According to LDA, ordered GeS0.25Se0.5Te0.25 (Pm) (remark: doubtful: it includes the strain energy of another functional's geometry) has an E_f of -0.16 eV per atom. At the PET-OMat-S (machine-learned potential) level, ordered Ta0.25Nb0.75As0.5P0.5 (Pmm2) shows an E_f of -0.79 eV per atom. At the PBEsol level, TiVO4 (Pmc21) shows an E_f of -2.73 eV per atom. At the r²SCAN+rVV10 level, In2ClI (Amm2) shows an E_f of -0.83 eV per atom. According to PBE, NbWN2Br2 (P-6m2) (remark: doubtful: it includes the strain energy of another functional's geometry) has an E_f of 0.21 eV per atom. According to PBE, WPtS2Se2 (Imm2) has an E_f of -0.32 eV per atom. At the SCAN level, AuZn3 (R-3m) (remark: doubtful: it includes the strain energy of another functional's geometry) shows an E_f of -0.02 eV per atom. Experimentally, AuZn3 (Pm-3n) has a formation enthalpy of -93.8 kJ/mol (298 K). At the LDA level, CaNi2Ge2 (I4/mmm) shows an E_f of -0.63 eV per atom. According to MACE-MPA-0 (machine-learned potential), NbReSe2Te2 (P3m1) (remark: doubtful: it includes the strain energy of another functional's geometry) has an E_f of -0.26 eV per atom. According to r²SCAN, Pb5HgTe6 (P-6m2) (remark: doubtful: it includes the strain energy of another functional's geometry) has an E_f of -0.32 eV per atom. According to rev-vdW-DF2, PtCoGeSi (Pmn21) (remark: doubtful: it includes the strain energy of another functional's geometry) has an E_f of -0.46 eV per atom. According to PBEsol, ScGaO3 (C2/m) (remark: doubtful) has an E_f of -2.78 eV per atom. At the SevenNet-0 (machine-learned potential) level, LuTlTe2 (I4/mcm) shows an E_f of -0.85 eV per atom. According to r²SCAN, PtIrNi2Si4 (Pm) (remark: doubtful: it includes the strain energy of another functional's geometry) has an E_f of -0.60 eV per atom. At the r²SCAN level, Sr2SnTiO6 (P4/mmm) (remark: doubtful: it includes the strain energy of another functional's geometry) shows an E_f of -2.98 eV per atom. At the PET-MAD-S 1.6 (machine-learned potential) level, Mg2CdZnSe4 (Pm) shows an E_f of -1.13 eV per atom.